Simulation summary

| compound | space group | system | theory | density of states within about 0.2 eV of the Fermi energy [states/eV per atom] | Fermi velocity averaged over the Fermi surface [10⁵ m/s] | strain energy Es [meV/atom] | average in-plane stress (tensile positive) [GPa] |
|---|---|---|---|---|---|---|---|
| Mg₂ScSn | P4/mmm, tetragonal | -1.2% (001) biaxial strain | vdW-DF-cx | 0.372 | 6.394 | 3.023 | -1.855 |